According to DD-PBE0 on HSE06 geometries, In on P's site in zinc-blende InP (space group F-43m) (charge +1, spin 3/2, about Td symmetry, nucleus: In with 4 P at 2.55 to 2.57 Å, 6.49 Å from the atom with the most spin, mean of 12 alike) has a net spin on the atom (in its Voronoi cell) of 0.014 electrons. According to DD-PBE0 on HSE06 geometries, chlorine incorporated on the carbon sublattice complexed with phosphorus incorporated on the silicon sublattice in 4H-silicon carbide (4H polytype, charge -1, spin 1/2, on the hexagonal site of C and the quasi-cubic site of Si, about C1 symmetry, nucleus: Cl with 2 Si at 2.11 to 2.41 Å, part of the defect, 2.41 Å from the atom with the most spin) (remark: the isotropic part lacks core polarization) has an isotropic ³⁵Cl hyperfine coupling a of 27.4 MHz and an axial ³⁵Cl hyperfine coupling b (A∥ = a + 2b) of 3.03 MHz.